We ran DFT (PBEsol) on ZrN (Fm-3m) (compressive loading in the [100] direction, uniaxial stress state) (remark: not checked against measurements; in r2SCAN an instability sets in before the peak) and found that its first-peak true compressive stress of the perfect crystal is 358.2 GPa and its compressive ε_eng at σ_peak is 24 %.